Calculations on orthorhombic LaInSe₂ in Pmn2₁ with HISS yield a volume of 27 Å³ per atom.